DFT results

| Compound | Case | Functional | Remark | Result |
|---|---|---|---|---|
| Al(111) (clean surface) | surface Al atom (bonded to 9 Al, and to Cl of the adsorbate; 0.2 Å above the adsorbate-free surface's top heavy atom; one of 2 alike) beside intact adsorbed SiHCl3, adsorbed at an areal density of 0.91/nm² | PBEsol ΔSCF on r2SCAN+rVV10 geometries | its lab check passed, but had no case like this; partly dissociated, with a bond stretched by over 18%; at best metastable, as a reacted form is lower | core-level Al 2p3/2 binding energy (from the Fermi level, calibrated to one measured line) 73.06 eV; core-level Al 2p3/2 binding-energy shift (relative to the substrate's own line) 0.41 eV |
| chlorinated alpha-Al$_2$O$_3$ (0001) with 5.1 terminal Cl per nm² plus 5.1 bridging OH per nm² | surface Al atom (bonded to 3 O and Cl, and to N of the adsorbate; 1.9 Å below the adsorbate-free surface's top heavy atom) beside the adsorbed product of the step O-H* + SiH2(NEt2)2 → O-SiH2(NEt2)* + HNEt2, adsorbed at an areal density of 0.73/nm² | HSE06 ΔSCF on r2SCAN+rVV10 geometries | its lab check passed, but had no case like this; its calibration, in a metal, may not carry over; the product may have lower forms | core-level Al 2p3/2 binding energy (from the vacuum level of the adsorbate-free surface, calibrated to one measured line) 81.02 eV |
| partially F-terminated AlN(0001) (three F to every four top Al atoms) | surface Al atom (bonded to F and 3 N; 1.7 Å below the adsorbate-free surface's top heavy atom) beside intact adsorbed BCl3, adsorbed at an areal density of 1.00/nm² | r2SCAN ΔSCF on r2SCAN+rVV10 geometries | its lab check passed, but had no case like this; the slab has an unscreened polarization field; the slab's own field lowers the top's lines by roughly 0.55 eV against the substrate's; its calibration, in a metal, may not carry over; a bond of the surface opens | core-level Al 2p3/2 binding energy (from the vacuum level of the adsorbate-free surface, calibrated to one measured line) 79.71 eV |